Simulation summary

crystal  space group  case  method  remark  result
ordered Zr0.5Ti0.5Si  P21/m, no. 11  superlattice with a 2 + 2 repeat  PBEsol  doubtful: the average over energy may be far from the value at the Fermi level itself, and can even change the other way  mean density of states in a window of roughly ±0.4 eV centred on EF 0.371 states/eV per atom
CdF2  -  2D form, 2L, parallel orientation, F eclipsing F  PBE+D3(BJ)  -  interlayer binding energy of the bilayer 0.105 J m⁻²
In4P2SbAs  P-4m2, no. 115  superlattice with a 1 + 1 repeat  PBE  -  volume per atom 29.6 A^3/atom
ZnHgS2  P3m1  -  GLLB-SC  -  harmonic mean of the directional hole effective masses 0.337 m_e
TiCrCo2Sb2  R3m, no. 160  -  r²SCAN  doubtful  total magnetic moment per atom 0.33 μB/atom
AgTaO3  R-3c, no. 167  -  r²SCAN  -  formation energy per atom -2.25 eV per atom
ordered GaP0.5As0.5  Cm, no. 8  -  PBEsol  -  mean separation ⟨d⟩ between arsenic and its 4 closest neighbors 2.431 Å
HfTiN2  P-6m2  -  MACE-MPA-0 (machine-learned potential)  -  formation energy per atom -1.73 eV per atom
Zn4SeSTe2  P3m1, no. 156  superlattice with a 1 + 1 repeat  WC  doubtful: the gap is so narrow that the bands may be inverted  average electron effective mass 0.08 m_e
SnSe2  -  2D form, 2L, parallel, top-layer Se over bottom-layer Sn  PBE+D3  -  computed E_gap 0.51 eV
ordered Mg0.5Cd0.5Se  I-42d, no. 122  -  revPBE  -  computed E_gap 1.64 eV
ordered Ta0.5Nb0.5Re  C2/m, no. 12  -  r²SCAN  -  formation energy per atom -0.23 eV per atom